{"compound": "Dy2VAsO8", "space_group": "I-4m2", "system": "1 + 1 superlattice", "method": "DFT (PBEsol)", "volume [Å³ per atom]": 13.2}
{"compound": "BaCaO4", "space_group": "Cmme", "system": "2 + 2 superlattice", "method": "HSE06 hybrid DFT", "volume [Å³ per atom]": 14.6}